Calculated properties

Cs2LiCl3 (space group Cmcm, #63) was studied in r²SCAN+rVV10, where its E_f equals -2.26 eV per atom.

CaPoI (space group P4/nmm, #129) was studied in r²SCAN+rVV10, where its lowest principal plasma energy equals 0.14 eV, its integrated solar absorptance A_sol of an optically flat surface equals 44 %, its plasmonic FOM (−Re ε/Im ε) at 633 nm equals 0.50 and its reflectivity at 633 nm equals 66 %.